Computed values

ordered Sn0.5625Si0.4375 in P3m1, +1.5% biaxial strain in the (0001) plane by DFT (PBEsol) -> DOS within ~0.4 eV of EF 0.172 states/eV per atom, elastic strain energy 4.269 meV/atom, mean in-plane stress σ∥ (positive = tensile) 1.554 GPa
HfZr4Se5Te5 in P3m1, +3% uniaxial strain along [1-100] by DFT-LDA -> DOS within ~0.4 eV of EF 0.274 states/eV per atom
Fe5Pb in P4/mmm, no spin by hybrid DFT (HSE06) -> DOS within ~0.4 eV of EF 1.040 states/eV per atom
FeGaIn in Pmmm, spins ferromagnetic by DFT (r2SCAN) -> DOS within ~0.4 eV of EF 0.467 states/eV per atom, electron spin polarization in an energy window around EF -7.69 %, maximum local spin moment 2.098 μ_B
ordered VS0.5Se1.5 in Pmn21, +3% biaxial strain in the (001) plane by rev-vdW-DF2 (remark: doubtful: the average over energy may be far from the value at the Fermi level itself, and can even change the other way) -> DOS within ~0.4 eV of EF 0.699 states/eV per atom
Sn2Si4C3Ge3 in Pmm2, +1% biaxial strain in the (010) plane by DFT-LDA -> DOS within ~0.4 eV of EF 0.052 states/eV per atom
RbNiSe2 in C2/c by DFT (r2SCAN) -> DOS within ~0.4 eV of EF 0.642 states/eV per atom
Fe2S3N in C2/m, C2/m order with 50% unlike pairs by AM05 -> DOS within ~0.4 eV of EF 0.442 states/eV per atom
ordered Si1.5Sn0.5C in P3m1, at 4 GPa by hybrid DFT (HSE06) -> DOS within ~0.4 eV of EF 0.080 states/eV per atom
MgV2S4 in Fd-3m by DFT (r2SCAN) -> DOS within ~0.4 eV of EF 0.605 states/eV per atom, electron spin polarization in an energy window around EF 99.99 %, maximum local spin moment 1.924 μ_B
HfTiSe4 in Cm by rVV10 -> DOS within ~0.4 eV of EF 0.266 states/eV per atom, energy per atom referenced to the C2/m atomic arrangement -0.172 meV/atom
Cd2Ru3O8 in C2/m by DFT (r2SCAN) -> DOS within ~0.4 eV of EF 0.335 states/eV per atom, electron spin polarization in an energy window around EF -58.29 %, maximum local spin moment 1.283 μ_B
La2Co2PbGe3Si2 in C2 by DFT-LDA -> DOS within ~0.4 eV of EF 0.391 states/eV per atom
Fe3CoPtNi7 in Pmmm, -0.5% biaxial strain in the (001) plane by hybrid DFT (HSE06) -> DOS within ~0.4 eV of EF 0.190 states/eV per atom, electron spin polarization in an energy window around EF -0.73 %, maximum local spin moment 3.526 μ_B, elastic strain energy 0.404 meV/atom, mean in-plane stress σ∥ (positive = tensile) -1.274 GPa
TaV2Mo3 in I4/mmm by optB88-vdW -> DOS within ~0.4 eV of EF 0.787 states/eV per atom
AgIn5 in I4/mcm, at 2 GPa by HSE12 -> DOS within ~0.4 eV of EF 0.291 states/eV per atom